We ran r²SCAN ΔSCF on r²SCAN+rVV10 geometries on a C atom (in C4H13N2Si; bonded to 3 H and N; one of 4 alike) of the adsorbed product of the step O-H* + SiH(NMe2)3 → O-SiH(NMe2)2* + HNMe2 on α-cristobalite SiO2(101) with 4.9 single silanols per nm² (coverage 0.61 per nm²) (remark: its lab check passed, but had no case like this; the product may have lower forms) and found that its carbon 1s ionisation energy referred to the adsorbate-free surface's vacuum level after calibration against a single measured line is 291.21 eV.